{"compound": "YRh2 on c-BN(001)", "method": "r2SCAN with HSE06 band edges", "remark": "this method failed its lab check", "electron barrier [eV]": 3.72, "hole barrier [eV]": 2.06}
{"compound": "Ni2Ge on α-Ga2O3(0001)", "method": "r2SCAN", "interface energy [J/m²]": 0.58}
{"compound": "RhO₂/β-Ga₂O₃(001) Schottky contact", "method": "r2SCAN", "interface energy [J/m²]": 1.87}
{"compound": "hexagonal MoSe₂(0001) on rhombohedral SmSI(0001)", "method": "r2SCAN+rVV10", "work of separation [J/m²]": 0.21, "shortest distance across [Å]": 3.69, "interface dipole [eV]": 0.11}
{"compound": "AlₓGa₁₋ₓAs (x = 0.875)/AlAs heterojunction, strained to GaAs (110)", "method": "HSE06+SOC", "electron barrier from the first layer into the second [eV]": -0.069, "hole barrier from the first layer into the second [eV]": 0.077, "calculated first layer's gap [eV]": 1.961, "calculated second layer's gap [eV]": 1.969}
{"compound": "P63/mmc Ti2GaN(10-10) on P63/mmc InGaO3(0001)", "method": "r2SCAN+rVV10 with HSE06 band edges", "remark": "this method failed a lab check: a barrier's change between two metals on one substrate", "electron barrier [eV]": -0.50, "hole barrier [eV]": 3.80}
{"compound": "rhombohedral Al₂O₃(0001)/trigonal SnS₂(0001) interface", "method": "r2SCAN+rVV10 with HSE06 band edges", "valence offset (film less substrate) [eV]": -0.16, "conduction offset (film less substrate) [eV]": 5.75}
{"compound": "amorphous Al₀.₅Sc₀.₅O₁.₀₉N₀.₂₇ on GaN", "method": "r2SCAN with hybrid band edges", "remark": "a learned potential made the glass; this method failed a lab check: barrier for electrons", "electron barrier [eV]": 1.759}
{"compound": "trigonal Si₃N₄(101̄0) on trigonal SrMg₂As₂(0001)", "method": "r2SCAN+rVV10", "work of separation [J/m²]": 1.78, "shortest distance across [Å]": 2.00, "interface dipole [eV]": 0.65}
{"compound": "cubic RuSi(100) contacted by NaCl-type HoAs(100)", "method": "r2SCAN+rVV10 with HSE06 band edges", "remark": "this method failed a lab check: a barrier's change between two metals on one substrate; 4f levels left out", "electron barrier [eV]": 0.43, "hole barrier [eV]": 0.26}
{"compound": "Fm-3m NbN(100) on R-3c Al2O3(01-12)", "method": "r2SCAN+rVV10", "shortest distance across [Å]": 2.09, "interface dipole [eV]": -0.56}
{"compound": "2D heterostructure In2Se3-oct/GeSe", "method": "HSE06 with r2SCAN's spin-orbit shift", "remark": "unreliable, as it has next to no gap", "calculated lower sheet's gap [eV]": 1.819, "calculated upper sheet's gap [eV]": 1.504}
{"compound": "Ta₂Si/GaSb(110) Schottky contact", "method": "r2SCAN", "interface energy [J/m²]": 1.59}
{"compound": "tetragonal Ba₄Sb₂O(001) contacted by hexagonal Ti₂AlC(0001)", "method": "r2SCAN+rVV10 with HSE06 band edges", "remark": "this method failed a lab check: a barrier's change between two metals on one substrate", "electron barrier [eV]": -0.15, "hole barrier [eV]": 1.11}
{"compound": "Pt3Mo on amorphous Al2O3", "method": "r2SCAN", "remark": "a learned potential made the glass", "work function of the parted electrode [eV]": 4.885, "unrelaxed work of separation [J/m²]": 1.572}
{"compound": "rhombohedral Al₂O₃(011̄2) contacted by cubic V₃Sn(100)", "method": "r2SCAN+rVV10 with HSE06 band edges", "remark": "this method failed a lab check: a barrier's change between two metals on one substrate", "electron barrier [eV]": 2.99, "hole barrier [eV]": 5.21}
{"compound": "stack of two La₂PBr₂ monolayers", "method": "r2SCAN+rVV10", "work of separation [J/m²]": 0.204, "shear stiffness [GPa/nm]": 10.1, "gap between the layers' outermost nuclei [Å]": 3.049}
{"compound": "P213 CoSi(100) on Pnnm FeAs2(101)", "method": "r2SCAN+rVV10", "remark": "this method failed a lab check: work of separation", "work of separation [J/m²]": 3.00}
{"compound": "face-centered cubic Ag(100) on cubic KHgF₃(100)", "method": "r2SCAN+rVV10", "shortest distance across [Å]": 2.21, "interface dipole [eV]": -1.32}
{"compound": "tetragonal Cu₂ZnSnSe₄(100) contacted by tetragonal TiAl(110)", "method": "r2SCAN+rVV10 with HSE06 band edges", "remark": "this method failed a lab check: a barrier's change between two metals on one substrate", "electron barrier [eV]": 0.05, "hole barrier [eV]": 0.72}
{"compound": "monoclinic BiVO₄(010)/cubic Xe(111) interface", "method": "r2SCAN+rVV10 with HSE06 band edges", "valence offset (film less substrate) [eV]": 0.22, "conduction offset (film less substrate) [eV]": -3.61}
{"compound": "single-layer ZrNCl/Nb(100)", "method": "r2SCAN+rVV10 with HSE06 band edges", "remark": "the sheet didn't stay whole; this method failed a lab check: a barrier's change between two contacts, against spectra", "electron barrier [eV]": -0.185, "hole barrier [eV]": 3.066}
{"compound": "interstitial O at the TiSi(111)/Si(001) interface", "system": "sheet concentration of 0.56×10¹⁴ atoms/cm²", "method": "r2SCAN", "remark": "another sort of site lies lower; an idealized interface; this method failed its lab check", "segregation energy (from the interior of Si) [eV]": -0.78, "segregation energy (from the interior of TiSi) [eV]": -1.96, "shift of the electron barrier (doped less clean) [eV]": 0.01}
{"compound": "monolayer MoSe2 on Hf(0001)", "method": "r2SCAN+rVV10", "unrelaxed work of separation [J/m²]": 1.655, "spacing [Å]": 2.434, "work function of the contact [eV]": 4.572, "change of vacuum level on adding the sheet [eV]": -0.055}